CoHfInIr (F-43m), (110) face, slab thickness = 4.5 Å by r²SCAN → spin polarization P close to the Fermi level -29.28 %, maximum spin magnetic moment on a single atom 1.204 μ_B
NiAg2Al5 (R3m), (11-20) surface, 4.3 Å film by r²SCAN → spin polarization P close to the Fermi level -1.86 %, maximum spin magnetic moment on a single atom 0.599 μ_B
U2Ni2In (P4/mbm) by LDA (remark: doubtful: the average over energy may be far from the value at the Fermi level itself, and can even change the other way) → spin polarization P close to the Fermi level 48.27 %
cubic FeO3Sr, Cd_Fe defect, 1 of 7 replaced by r²SCAN (remark: doubtful) → spin polarization P close to the Fermi level 58.66 %